Crystal, Symmetry, System, Functional, Result, measured
Ga5P4Sb, Imm2, -, DFT (PBE), enthalpy of formation -0.3 eV atom⁻¹, -
SiGeC2, P31m, -, HSE06@PBE, calculated Eg 1.4 eV, -
WMoSe4, Cm, "ultrathin sheet, 1-layer", PET-OMat-S+D3(BJ) (machine-learned potential), cleavage energy 0.5 J/m^2, -
cubic BP, -, "(110) facet, 19.2 Å slab", DFT (PBE), calculated Eg 0.4 eV, "bulk BP (zinc blende, F-43m): band gap = 2.0 eV"
CuPt-ordered In2AsSb, -, "(11-20) facet, 8.9 Å slab", DFT (PBEsol), γ_surf 0.4 J/m^2, -
SnGe2Si5, Amm2, -, DFT (PBEsol), G_VRH 48.32 GPa; aggregate Young's modulus Y (VRH) 119.9 GPa; enthalpy of mixing ΔH_mix from the Amm2 end members Ge3Si5 and Sn3Si5 11.70 meV/atom; Poisson's ratio (Voigt–Reuss–Hill average) 0.240; HV (empirical estimate) 7.297 GPa; polycrystalline longitudinal elastic wave velocity vl 6.127 km s⁻¹, -
CSi4, C2/m, "(010) facet, 3.5 Å slab", DFT (PBEsol), N(E) within ~0.2 eV of EF 0.225 states/eV per atom, -
Heusler MnCo2Si, -, -, PW91, N(E) within ~0.2 eV of EF 0.302 states/eV per atom; avg. Fermi velocity vF 5.161 10⁵ m/s; spin polarization near the Fermi level 99.20 %; maximum local spin moment 2.900 μ_B, "ordered moment = 3.6 μB (L21, for Mn)"
tetragonal HfO2, -, "(100) facet, 10.8 Å slab", MACE-MPA-0 (machine-learned potential), γ_surf 1.0 J/m^2, -
Fe2CoNi, Cm, "(010) facet, 6.3 Å slab", DFT (PBE), magnetization M 2.0 μB per atom, -
TaNbSb2, Imm2, "(010) surface, 7.4 Å film", DFT (PBEsol), mean distance to the closest neighbouring atom 2.750 Å; film thickness (nucleus to nucleus) 6.043 Å; minimum interatomic distance 2.626 Å, -
NbVO4, F222, -, DFT (PBEsol), magnetization M 0.3 μB per atom, -